At the the study of adsorption in HSE06 (starting from r2SCAN's structures) level, a (111) slab of cubic manganese(II) fluoride (Fm-3m, no. 225) shows an energy of adsorption of CO from the Heyd–Scuseria–Ernzerhof (HSE06) functional of -0.20 eV.
Experiment gives MnO2 (pyrolusite, P42/mnm) a bulk modulus of 260 GPa (isothermal). According to r2SCAN+U, orthorhombic manganese dioxide (Pbcn, no. 60) has a bulk modulus K of 229 GPa.
At the r2SCAN+U level, GaTi3O8 (C2/m) shows a density of 4.52 g/cm3, an energy above the lowest-energy combination of other phases of 107 meV/atom and a DOS at the Fermi level of 0.34 per eV per atom.
According to r²SCAN, a (411) slab of monoclinic Cd2Al2O5 (Cc, no. 9) (remark: may be polar) has a surface energy of 1.38 J/m^2.
According to r²SCAN, the neutral oxygen vacancy (V_O) in trigonal barium zinc tantalate (P-3m1, no. 164) has a change in net spin moment caused by a single vacancy of 0.00 μ_B.
Measurements on AuI (tetragonal, P42/ncm) find a density of 8.25 g/cm³. According to rev-vdW-DF2, orthorhombic gold(I) iodide (Cmcm, no. 63) has a density of 8.61 g/cm3 and an energy above the lowest-energy combination of other phases of 168 meV/atom.
According to r²SCAN, the (001) surface of TiZnGa2 (Pmma) has a surface energy of 1.39 J/m^2.
According to r²SCAN, cubic Sm3Os4Ge13 (Pm-3n, no. 223) (remark: 4f moments left out) has a total magnetic moment per atom of 0.00 μB per atom.